Formula & System & Theory & Remark & Reactant adsorption energy (negative if bound) [eV] & E$_{rxn}$ (non-interacting products minus non-interacting reactants) [eV] & Reaction energy ΔE at the most favourable site found (isolated reactants to isolated products) [eV] & Reaction energy from separated reactants to adsorbed products [eV] \\
\hline
amorphous SiO2 with 4.1 F per nm² & etch step (*O)SiF3 + ClF3(g) → *OClF2 + SiF4(g) (ClF3 breaking the last Si-O back bond; once the site has reacted with 2 HF), at the Si that starts bonded to F at 1.56, F at 1.57, F at 1.57 and O at 1.60 Å, whose 1.60 Å bond breaks, 1.45 nm² cell & RPBE//r2SCAN+rVV10 & not checked against measurements; one patch of a glass that a learned potential made; one site of one small amorphous model; the surface is metastable, as it has a lower form & -0.09 & 0.30 & -0.51 & 0.45 \\